DFT results

[r²SCAN+rVV10//rev-vdW-DF2] the reaction Ru(cymene)(tmm)* → Ru(cymene)* + tmm* on Ru(0001) precovered with 7.5 CO per nm², 1.59 nm² cell, cymene: p-cymene, tmm: trimethylenemethane (remark: the same calculation in rev-vdW-DF2 missed its lab check on clean surfaces' barriers; the path may rise further; any barrier to entering the layer is left out; only an estimate, as no saddle converged): E_a,app (from the gas-phase reactant) = -1.33 eV
[r²SCAN+rVV10//rev-vdW-DF2] reaction RhCp(CO)2* → Rh(CO)2* + (Cp)* on Rh(211) precovered with 1.7 (Cp) per nm², periodic surface cell of 1.78 square nanometres (remark: the same calculation in rev-vdW-DF2 missed its lab check on clean surfaces' barriers; the layer rearranges into a higher form than its reference, and a lower one may exist; the search may have missed a lower arrangement of the layer; the slab's lower magnetic state isn't used): E_a,app (from the gas-phase reactant) = -4.30 eV
[rev-vdW-DF2] MoO2Br2* → MoOBr2* + O* on Mo-precovered, Si-terminated tetragonal MoSi2(112) (19.4 Mo/nm²), periodic surface cell of 1.24 square nanometres (remark: this method missed its lab check on clean surfaces' barriers; the barrier may be far too high, as the path may not begin at the reactant's lowest pose): E_a,app (from the gas-phase reactant) = -6.54 eV
[optB88-vdW//rev-vdW-DF2] dissociation of adsorbed Al(C2H5)3 into adsorbed Al(C2H5)2 and C2H5 on Al-terminated θ-CuAl2(001) with 6.2 preadsorbed C2H5 per nm², periodic surface cell of 1.46 square nanometres (remark: the same calculation in rev-vdW-DF2 missed its lab check on clean surfaces' barriers; the layer has a lower arrangement that the search missed; the surface itself rearranges; the layer rearranges into a higher form than its reference, and a lower one may exist): E_a,app (from the gas-phase reactant) = 1.61 eV
[RPBE//rev-vdW-DF2] reaction SiH3N(CH3)2* → N(CH3)2* + SiH3* on Si-terminated NbSi2(10-12) precovered with 3.9 CH3O per nm², periodic surface cell of 1.53 square nanometres (remark: only an estimate, as no saddle converged; further bonds break past the saddle): E_a,app (from the gas-phase reactant) = 0.31 eV, coverage-induced shift of the transition-state energy from its clean-surface value, both relative to the gas phase = 0.52 eV
[optB88-vdW//rev-vdW-DF2] the reaction HCHO* → HCO* + H* on Mo(110) precovered with 2.9 (CH3)3CN per nm², 1.75 nm² cell (remark: the same calculation in rev-vdW-DF2 missed its lab check on clean surfaces' barriers; any barrier to entering the layer is left out): E_a,app (from the gas-phase reactant) = -1.74 eV
[optB88-vdW//rev-vdW-DF2] elementary step SiH3N(C(CH3)(NCH(CH3)2))(CH(CH3)2)(ads) → iPr-amd(ads) + SiH3(ads) on NiSi(010) with Ni/Si termination, indexed with axes b < a < c, iPr-amd: N,N'-diisopropylacetamidinate (remark: the same calculation in rev-vdW-DF2 missed its lab check; the surface itself rearranges; the barrier may be too low, as DFT didn't follow the whole path): E_a,app (from the gas-phase reactant) = -1.23 eV
[RPBE//rev-vdW-DF2] the reaction CH3CH2I* → C2H5* + I* on Ir(111) precovered with 7.8 Cl per nm², 1.03 nm² cell (remark: the barrier may be too high, as the path starts above the reactants' lowest state; the layer rearranges into a higher form than its reference, and a lower one may exist; the search may have missed a lower arrangement of the layer; a lower path, on which other bonds change too, may exist): E_a,app (from the gas-phase reactant) = 2.92 eV, coverage-induced shift of the transition-state energy from its clean-surface value, both relative to the gas phase = 2.79 eV